Calculated properties

When Ga7Cs (R-3m, No. 166) is calculated with DFT-r2SCAN, the bulk elastic modulus is 44 GPa.

When AlInAu2Ca (P4/nmm, No. 129) is calculated with DFT-r2SCAN, the bulk elastic modulus is 80 GPa.